First-principles data

surface formed when 8.5 Cl atoms per nm² are added to clean Si(100) with p(2×2) dimer buckling, recoil ejection of Cl from the surface, kick along the outward normal to the Cl atom, which has 1 Cl-Si bond to the surface and is outermost, 1.18 nm² cell at 0 K, one trajectory after a recoil of 4.509 eV, the departing fragment being the kicked atoms with any ligands that hung on them, less any that have broken away
functional: r2SCAN molecular dynamics
remark: may be off, as the trajectory didn't conserve energy well
F_restore on the departing fragment, t = 10.49 fs: 2.28 eV/Å
F_restore on the departing fragment, t = 23.27 fs: 2.64 eV/Å
F_restore on the departing fragment, t = 39.39 fs: 2.66 eV/Å
F_restore on the departing fragment, t = 105.2 fs: -1.06 eV/Å
F_restore on the departing fragment, t = 176.65 fs: 0.15 eV/Å
F_restore on the departing fragment, t = 243.97 fs: 0.55 eV/Å

amorphous HfO2 with 6.7 OH per 100 Å², then with 3.3 OH per 100 Å² replaced by Cl, recoil ejection of HfCl from the surface, collective outward surface-normal recoil of 14.33 eV on HfCl with its co-shared ligands, 5 Hf-O, 1 Hf-Cl and 1 Cl-Hf substrate bonds, Hf 3.39 Å below the highest atom, 1.19 nm² cell, 0 K, one trajectory, ejecta = kicked atoms and ligands that came along, less those that separated
functional: r2SCAN molecular dynamics
remark: may be off, as the trajectory didn't conserve energy well; a learned potential made the glass
F_restore on the departing fragment, t = 14.8 fs: 7.17 eV/Å
F_restore on the departing fragment, t = 31.3 fs: 7.24 eV/Å
F_restore on the departing fragment, t = 52.3 fs: 4.79 eV/Å
F_restore on the departing fragment, t = 77.8 fs: 2.14 eV/Å
F_restore on the departing fragment, t = 107.8 fs: 1.33 eV/Å
F_restore on the departing fragment, t = 140.8 fs: 0.88 eV/Å